## TiNbCo4 (space group F-43m)
PBE results
N(E) within ~0.4 eV of E_F: 1.442 states/eV per atom

## TiNbB4 (space group Immm)
PBEsol results
average distance from Nb to its 12 nearest neighbors: 2.399 Å